First-principles data

CH2C(CH)CH2 adsorbed on Ru(0001) by r2SCAN+rVV10//rev-vdW-DF2 (remark: the same calculation in rev-vdW-DF2 missed its lab check) -> formation energy (against CH4(g) and H2(g)) 3.17 eV
low-density a-InGaZnO4 (ρ = 5.24 g/cm³), O atom (bonded to 2 In, 1 Ga and 1 Zn; 2.87 Å from the defect) at interstitial H (charge -1; as H on metal; nearest metals Zn at 1.8 Å, In at 1.9 Å, Zn at 2.7 Å, Ga at 2.7 Å and In at 2.8 Å) by LAK on r2SCAN geometries (remark: such values missed their lab check; a learned potential made the glass; usually not the lowest form at this charge; includes a lasting rearrangement of the glass) -> quadrupole coupling C_Q of ¹⁷O 2.39 MHz
low quartz (O2Si), Li_Si defect by DD-RSH-CAM (remark: this charge state isn't settled) -> distance from the Li atom to its nearest neighbour, O (charge +3) 1.93 Å, displacement of the Li atom from the lattice site (charge +3) 2.43 Å, distance from the Li atom to its nearest neighbour, O (charge +2) 1.72 Å, displacement of the Li atom from the lattice site (charge +2) 2.14 Å, distance from the Li atom to its nearest neighbour, O (charge 0) 1.72 Å, displacement of the Li atom from the lattice site (charge 0) 1.31 Å
monoclinic HfO2, C_O-Mg_Hf associate, global-minimum configuration found for each charge state by DD-r2SCAN (remark: not checked against measurements) -> transition level above valence band (+2/+1) 3.77 eV, pressure coefficient of the transition level's height above the valence band (+2/+1) -9 meV/GPa, pressure coefficient of the transition level's depth below the conduction band (+2/+1) 17 meV/GPa